## atomic N adsorbed on Si/Ti-terminated C54-TiSi2(131) (axes a < b < c)
rev-vdW-DF2 results
shortest bond from adsorbate N to surface Si: 1.73 Å
shortest bond from adsorbate N to surface Ti: 1.96 Å